According to PBE, the (010) facet of monoclinic HfZrO4 (hafnium zirconium oxide) [Pc] (10.6 Å film) has a surface energy per unit area of 1.13 J/m^2.
At the r2SCAN level, a two-dimensional crystal of rhombohedral InGaSeTe [R3m] (3 layers) shows a calculated direct gap E_g,dir of 1.027 eV.
At the r2SCAN level, substitutional fluorine on the oxygen site in tetragonal CsAuO (cesium gold oxide) [I4/mmm] (25% F) shows a net magnetic moment of the simulation cell (spin only) of 1 μ_B and a maximum site-projected spin moment of 0.163 μ_B.
According to PBEsol, tetragonal HfZrTi2N4 (hafnium zirconium titanium nitride) [I-4m2] has a density of states N(E) averaged over approximately E_F ± 0.4 eV of 0.394 states/eV per atom.